Calculated properties

DFT (r2SCAN) gives C49 hafnium digermanide (ε_[001] = -1%, uniaxial) a longest Ge–neighbour distance in the first coordination sphere of 2.870 Å and a mean strain normal to the load axis of 0.316 %.